Simulation summary

We ran HSE06 on a (112̄0)-oriented slab of intermetallic ScInAl (~14 Å thick, outermost Al replaced by Ga) and found that its N(E) within ~0.2 eV of E_F is 0.365 states/eV per atom.
We ran HSEsol+SOC on a (100)-oriented slab of intermetallic NbIr₂Cu (film thickness ca. 8 Å, Miller indices {110} referred to the underlying tetragonal lattice) and found that its N(E) within ~0.2 eV of E_F is 0.480 states/eV per atom.
We ran PBEsol on a (110)-oriented surface of intermetallic WCo₂Al (P4/mmm) (3.8 Å slab) and found that its N(E) within ~0.2 eV of E_F is 0.978 states/eV per atom.
When a (001)-oriented surface of gold tin antimonide (AuSn₃Sb) (P2₁/c) (11.9 Å slab) is calculated with BEEF-vdW (remark: doubtful), the N(E) within ~0.2 eV of E_F is 0.501 states/eV per atom.
We ran vdW-DF-C09 on a (100)-oriented surface of intermetallic IrNi (I4₁/amd) (5.4 Å slab) and found that its N(E) within ~0.2 eV of E_F is 1.708 states/eV per atom.
When intermetallic Sc₂PdAu (P4/mmm) is calculated with HISS (remark: doubtful), the N(E) within ~0.2 eV of E_F is 0.476 states/eV per atom.
We ran r2SCAN+rVV10 on a (100)-oriented surface of LaRhNiSnSb (P4/nmm) (4.4 Å slab) and found that its N(E) within ~0.2 eV of E_F is 0.602 states/eV per atom.
When intermetallic PdZn₈ (I4/mmm) is calculated with PBEsol, the N(E) within ~0.2 eV of E_F is 0.233 states/eV per atom, the Hill shear modulus is 30.67 GPa, the E_VRH is 84.20 GPa, the C11 is 163.8 GPa, the C12 is 68.50 GPa and the C13 is 96.09 GPa.
We ran HSEsol on a (110)-oriented surface of intermetallic CoNiCu₃Al₅ (P4mm) (6.2 Å slab) (remark: doubtful) and found that its N(E) within ~0.2 eV of E_F is 0.202 states/eV per atom and its spin polarization ratio near the Fermi energy is -14.37 %.
When a (100)-oriented surface of B19 MoRh (6.6 Å slab) is calculated with HSE06, the N(E) within ~0.2 eV of E_F is 0.850 states/eV per atom.
When a (001)-oriented surface of tellurium (Pm3̄m) (9.5 Å slab) is calculated with HSE12s+SOC, the N(E) within ~0.2 eV of E_F is 0.521 states/eV per atom.
We ran HSE06 on the (010) surface of La2PtCuGe4 (Amm2) (4.3 Å film) and found that its N(E) within ~0.2 eV of E_F is 0.292 states/eV per atom.
When the (110) surface of Ni3Fe (P4/mmm) (7.0 Å film) is calculated with optB86b-vdW, the N(E) within ~0.2 eV of E_F is 1.310 states/eV per atom, the spin polarization ratio near the Fermi energy is -69.31 % and the max. atomic spin moment m_s is 2.936 μ_B.
We ran HSE06 on the (11-20) surface of LaAu4AgGa2 (R-3m) (11.1 Å film) (remark: doubtful) and found that its N(E) within ~0.2 eV of E_F is 0.361 states/eV per atom.
When VWSi4 (P4/mmm) is calculated with HSE06, the N(E) within ~0.2 eV of E_F is 0.204 states/eV per atom.
When a (112̄0)-oriented surface of intermetallic IrRh₂CoAl₄ (R3̄m) (6.2 Å slab) is calculated with HSE06 (remark: doubtful), the N(E) within ~0.2 eV of E_F is 0.224 states/eV per atom and the spin polarization ratio near the Fermi energy is -7.21 %.